DFT results

Compound & Symmetry & Theory & Remark & Enthalpy of mixing ΔH$_{mix}$ from the P$\bar{4}$m2 end members PbSiGe$_{2}$ and PbSiC$_{2}$ [meV/atom] \\
\hline
Pb$_{2}$Si$_{2}$Ge$_{3}$C & Fmm2, orthorhombic & GGA-PBEsol & doubtful: the cell and its end members may not have kept one structure & 76.17 \\
PbSiGeC & I2$_{1}$2$_{1}$2$_{1}$, orthorhombic & GGA-PBE & doubtful: it includes the strain energy of another functional's geometry & 114.2 \\